Task: estimate the r²SCAN result for the Mo-Al-Pt compound Mo4AlPt3 in Amm2.
Answer: volume 15 A^3/atom